Simulation summary

* intermetallic BaAgBi [P6₃/mmc, #194]: r²SCAN+rVV10 mean phonon frequency ⟨ω⟩ for Ba atoms 77 cm^-1, mean phonon frequency ⟨ω⟩ for Ag atoms 85 cm^-1, mean phonon frequency ⟨ω⟩ for Bi atoms 75 cm^-1